orthorhombic OsAs2(010)/tetragonal CuInSe2(103) junction
functional: r2SCAN+rVV10 with HSE06 band edges
valence band offset of OsAs2 with respect to CuInSe2: -0.165 eV
conduction band offset of OsAs2 with respect to CuInSe2: 0.348 eV

trigonal CaZn2P2(0001)/cubic GaAs(111)A junction, coincidence cell 2
functional: r2SCAN+rVV10 with HSE06 band edges
valence band offset of CaZn2P2 with respect to GaAs: -0.150 eV
conduction band offset of CaZn2P2 with respect to GaAs: 0.0409 eV

orthorhombic BeSiN2(100)/tetragonal NbO2(100) junction
functional: r2SCAN+rVV10 with HSE06 band edges
valence band offset of BeSiN2 with respect to NbO2: -1.71 eV
conduction band offset of BeSiN2 with respect to NbO2: 3.28 eV

I4/mmm CaO2(001) on Fm-3m CaS(100)
functional: r2SCAN+rVV10 with HSE06 band edges
valence band offset of CaO2 with respect to CaS: -1.23 eV
conduction band offset of CaO2 with respect to CaS: 0.485 eV

Pca21 HfO2(110) on Fd-3m Ge(110)
functional: r2SCAN+rVV10 with HSE06 band edges
valence band offset of HfO2 with respect to Ge: -4.12 eV
conduction band offset of HfO2 with respect to Ge: 1.25 eV
experiment: the interface of Ge with HfO2: valence band offset 3 eV (Ge's edge is the higher, film, oxide grown by MOCVD, internal photoemission), conduction band offset 2 eV (HfO2's edge is the higher, film, oxide grown by ALD, internal photoemission)

cubic Mg3P2(100)/cubic Si(100) junction
functional: r2SCAN+rVV10 with HSE06 band edges
valence band offset of Mg3P2 with respect to Si: -0.884 eV
conduction band offset of Mg3P2 with respect to Si: 0.232 eV

tetragonal MgSiAs2(100)/orthorhombic ZrGeTe4(010) junction, coincidence cell 2
functional: r2SCAN+rVV10 with HSE06 band edges
valence band offset of MgSiAs2 with respect to ZrGeTe4: -0.794 eV
conduction band offset of MgSiAs2 with respect to ZrGeTe4: 0.325 eV

rhombohedral RbErS2(10-11)/cubic Si(100) junction
functional: r2SCAN+rVV10 with HSE06 band edges
remark: 4f levels left out
valence band offset of RbErS2 with respect to Si: -1.73 eV
conduction band offset of RbErS2 with respect to Si: 0.320 eV